compound	symmetry	system	method	remark	result	expt.
Zn3S2Te	R3m, No. 160	Al_Zn (next to 3 S and 1 Te), substituted fraction x = 1/12	DFT-HSE06	-	calculated gap between filled and empty levels 0.000 eV	-
PdAuIn2	P4/mmm	(110) surface, 4.7 Å film	DFT-HSE06	doubtful: it includes the strain energy of another functional's geometry	surface energy 0.56 J/m2	-
ZrCoCu2(100) surface	I4/mmm, No. 139	film 3.6 angstroms in thickness	DFT-r2SCAN	-	density of states within about 0.2 eV of the Fermi level 0.995 states/eV per atom	-
SrTiO3	P21/m, No. 11	-	HSE12	-	calculated band gap 6.29 eV	SrTiO3 (Pm-3m): band gap 3.2 eV (298 K)